First-principles data

Compound; Space group; System; Functional; Remark; E_form [eV]
TiCu6GeSe8; I-4m2; neutral Se vacancy (next to 3 Cu and 1 Ti), 32-atom cell, from the pure elements; HSE06; doubtful: it includes the strain energy of another functional's geometry; 1.47
ZrTiSnS6; P3m1; neutral H interstitial, 36-atom cell, from the pure elements; r2SCAN+D3(BJ); -; 1.68
Pt8Cu; I4/mmm; neutral Pt vacancy defect (Vac_Pt) (next to 2 Cu and 10 Pt), Pt-rich environment, 27 atoms per supercell; PBEsol; -; 1.25
Ca3LaAl8; R3m; neutral Ca vacancy defect (Vac_Ca) (next to 12 Al, 1 Ca and 3 La), 48-atom supercell, elemental reference states; vdW-DF-cx; doubtful: it includes the strain energy of another functional's geometry; 2.16